DFT results

Q: What does DFT (PBEsol) give for Ga diffusion along the Σ5 (310)[001] symmetric tilt grain boundary in fcc Au (remark: the same calculation in r2SCAN missed its lab check)?
A: The Em(Ga_Au–V_Au) along [001] is 0.51 eV, the Em(Ga_Au–V_Au) along [13̄0] is 0.51 eV, the energy barrier for Ga interstitial or interstitialcy migration along [001] is 0.35 eV and the energy barrier for Ga interstitial or interstitialcy migration along [13̄0] is 0.59 eV.